{"formula": "BiSbSeTe2", "sg": "C2/m", "case": "2D form, N = 2 layers", "xc": "PBE+D3", "calculated Eg [eV]": 0.48}
{"formula": "InGaSe2", "sg": "P-3m1", "case": "sheet, 3 layers", "xc": "r2SCAN+D4", "remark": "doubtful", "valence band maximum below the vacuum level [eV]": 5.81}
{"formula": "Ni2PI", "sg": "Cm", "case": "(010) surface plane, 7.4 Å thick", "xc": "LDA", "remark": "doubtful: it includes the strain energy of another functional's geometry", "specific surface energy [J m⁻²]": 0.68}
{"formula": "PdCoIr2Si8", "sg": "Cmmm", "case": "Pt substituting for Ir, 1 in 4", "xc": "LDA", "density of electronic states g(E) within roughly 0.4 eV on either side of the Fermi level [states/eV per atom]": 0.234}